polar Pca2₁ HfO2 with cation-site fractions of 12.5% Sc and 6.25% Mo, cell and ions relaxed to zero stress, single Hf26Sc4Mo2O64 SQS cell by r2SCAN+rVV10 → ECN of Sc 6.5, average bond length of Sc 2.148 Å, ECN of Hf 6.6, average bond length of Hf 2.125 Å, ECN of Mo 5.4, average bond length of Mo 1.917 Å